| Crystal | Space group | System | Theory | Surface formation energy [J/m^2] |
|---|---|---|---|---|
| orthorhombic SrAl2Te4 | #70 | (211) facet | r2SCAN+rVV10 | 0.45 |
| tetragonal Co2Rh | #139 | (116) facet | r2SCAN | 2.60 |